- PtCo₄Ir₂ (100) [Imm2], 6.5 Å thick: PBEsol vacuum work function 4.74 eV
- Y5HfN6 [C2/m], (010) surface, 10.1 Å film: r²SCAN vacuum work function 2.79 eV
- MnWTa₂ (110) [Fm3̄m], 4.4 Å thick: LDA vacuum work function 4.35 eV
- Y4Zn3Sn [R-3m], (10-10) surface, 5.8 Å film: WC vacuum work function 2.67 eV
- Cu₂Ni₃Ru (112̄0) [P3m1], 7.6 Å thick: r²SCAN (remark: doubtful) vacuum work function 4.23 eV
- SiTe [R3̄m], atomically thin sheet, 2-layer stack: rev-vdW-DF2 (remark: doubtful) vacuum work function 4.05 eV
- In₃YMg₂ (100) [Cmmm], 9.0 Å thick: r²SCAN vacuum work function 3.87 eV
- PdBaP (112̄0) [P6₃/mmc], 10.4 Å thick: HSE06 vacuum work function 3.15 eV
- Zr2IrZn [P21/m], (010) surface, 6.5 Å film: SG4 vacuum work function 3.84 eV
- AlAg₄ (110) [I4/m], 4.5 Å thick: HISS (remark: doubtful) vacuum work function 3.82 eV
- InMnHf₂ (110) [P4/mmm], 8.9 Å thick: r²SCAN vacuum work function 4.45 eV
- Ga₃PtSc₂YGe₂ (010) [Amm2], 5.9 Å thick: r2SCAN+SOC (remark: doubtful) vacuum work function 3.62 eV